r2SCAN+rVV10 run on freestanding (112)-oriented tetragonal ZrO2 (P42/nmc) thin film with a thickness of 8 cation layers, 3 adsorbed H2O per face per 37 Å² surface unit cell, indices based on a 3.6 × 3.6 × 5.2 Å unit cell (remark: not checked against measurements; it may have no barrier to the lower form; only metastable) finished: mean d(M–O_3c) at the surface = 2.08 Å, average Bader charge on surface O atoms bonded to 3 cations = -1.32 e, average M–OH bond length for surface OH coordinated to 1 cation = 2.02 Å, average Bader charge per surface OH with 1 cation neighbor = -0.67 e, ⟨d_M–OH⟩ for surface μ_2-OH = 2.20 Å, average Bader charge on surface OH groups coordinated to 2 metal atoms = -0.70 e